At the r²SCAN level, rhombohedral Sn<sub>2</sub>K<sub>2</sub>O<sub>3</sub> shows a bulk modulus K of 33 GPa.
According to r2SCAN+rVV10, the europium nickel arsenide EuNi<sub>4</sub>As<sub>2</sub> (space group P4<sub>2</sub>/mnm) has a bulk modulus K of 146 GPa.
According to r2SCAN+U+rVV10, MgCoO2 (space group P21/m) has a bulk modulus K of 183 GPa.
At the r²SCAN level, Zr30PtSn18Si5 (space group R-3m) shows a bulk modulus K of 117 GPa.
According to r²SCAN, BaMn2Ru4O11 (space group C2/c) has a bulk modulus K of 177 GPa.
According to r²SCAN, the Y-Pd-Cd compound YPdCd<sub>2</sub> (space group Cmcm) has a bulk modulus K of 84 GPa.
According to r2SCAN+rVV10, the Li-Sc-Pt compound LiSc<sub>3</sub>Pt<sub>4</sub> (space group P4/mmm) has a bulk modulus K of 150 GPa.
At the r²SCAN level, kagome SnFe shows a bulk modulus K of 95 GPa.